Calculated properties

According to RPBE//r2SCAN+rVV10, the etch step (*O)2(*S)SiF + HF(g) + NH3(g) → (*O)2SiF2 + *SH + NH3(g) (HF breaking the Si-S back bond, with NH3 as the proton's relay; S in place of one of the site's O neighbours) on α-cristobalite SiO2(101) slab terminated by 4.9 single Si–OH groups per nm² of surface (A_cell = 1.63 nm²) (remark: r2SCAN+rVV10 missed its lab check on barriers; a proton is already shared or passed in the adsorbed state) has an activation barrier (from the adsorbed state) of 1.36 eV and an overall barrier (largest rise from any state to a later one, desorption included) of 1.49 eV.